First-principles data

Within RPBE, Ru at the Σ5 (001) twist boundary in face-centred cubic Cu (one segregated atom for every 0.64 nm² of boundary) (remark: only its sign in r2SCAN was checked against measurements) is found to have a Rice-Wang change in work of separation per solute atom, solute left in its as-cleaved position (negative if embrittling) of 0.73 eV.
Within RPBE, carbon solute at the Σ5 (210)[001] coincidence-site-lattice symmetric tilt boundary in bcc niobium (one segregated atom for every 0.98 nm² of boundary) (remark: only its sign in r2SCAN was checked against measurements) is found to have a change in ideal work of separation per segregant atom, Rice-Wang thermodynamic model, segregant at its most favourable site on either fracture surface (negative if embrittling) of 0.45 eV.